Computed values

Calculations on tetragonal La$_{3}$NiN$_{3}$ (lanthanum nickel nitride) in No. 123 with r2SCAN meta-GGA yield a density of 6.992 g/cc, a mean nearest-neighbour distance of 2.247 angstrom, an a of 3.752 angstrom, a lattice constant c of 8.729 angstrom and a ⟨d$_{NN}$⟩ (Ni site, 2-fold coordination) of 1.858 angstrom. With r2SCAN+D3(BJ), we obtain for HfTa2Pt2S10 in C2/m (+1.5% biaxial strain in the (001) plane) an a of 13.24 angstrom, a b-axis lattice constant of 3.532 angstrom, a lattice constant c of 13.08 angstrom, a density of 6.808 g/cc, a mean nearest-neighbour distance of 2.414 angstrom and a minimum first-shell distance around Pt of 2.375 angstrom. With B3PW91, we obtain for Ga4PAsSb2 in Amm2 (at 1 GPa) a theoretical bandgap energy of 1.10 eV. With HSE06 hybrid DFT, we obtain for orthorhombic Ni-Cu-Ir compound NiCuIr in No. 74 (at p = 4.5 GPa) a magnetization M of 0.62 Bohr magnetons per atom. Calculations on cubic Ba$_{2}$CrNbO$_{6}$ (barium chromium niobium oxide) in No. 225 (uniaxially strained by +1.6% along [111], zero transverse strain) with DFT (PBEsol) (remark: not the ground state) yield an electron effective mass of 0.57 m_0. Calculations on tetragonal NaMg$_{2}$AlSe$_{4}$ (sodium magnesium aluminum selenide) in No. 121 with DD-PBE0 yield a theoretical minimum direct band gap of 3.905 eV. Calculations on Fe5PtNi6 in Cmmm with PET-OMat-S (machine-learned potential) yield an incompressibility of 163 GPa. With DFT (PBEsol), we obtain for triclinic C$_{16}$H$_{30}$Si$_{2}$ in No. 2 (at p = 0.5 GPa) a m$_{h}$* (harmonic average over directions) of 2.896 m_0.